Simulation summary

Zn<sub>3</sub>BeSe<sub>4</sub> (zinc beryllium selenide) (I-42m), antisite Zn on the Se sublattice / r2SCAN with HSE06 band edges / number of unpaired electrons per defect of charge +2 0.00 / number of unpaired electrons per defect of charge +1 1 / number of unpaired electrons per defect of charge 0 0.00 / number of unpaired electrons per defect of charge -1 1 / number of unpaired electrons per defect of charge -2 0.00